GaP with one Cd atom knocked off its site; PBEsol; E_f(FP) 4.44 eV